* AlIn₃PAs₃ (#6): r²SCAN+rVV10+SOC calculated max. energy gap near EF 0.656 eV, calculated energy separation between the highest filled and lowest empty states 0.656 eV
* Ti2TaMn3 (P4/mmm), (110) surface, 4.2 Å film: r2SCAN (remark: doubtful: a missing or small moment may come from starting with too little spin, or none) density of electronic states g(E) within roughly 0.2 eV on either side of the Fermi level 1.148 states/eV per atom
* Ba2ScBiO6 (Fm-3m), Hf substituting for Bi, 1 in 4: MS1 (remark: doubtful: it includes the strain energy of another functional's geometry) energy of substitution -6.83 eV
* (100) MnNb₈ surface (#139), thickness t = 4.8 Å: optPBE-vdW vacuum work function 3.91 eV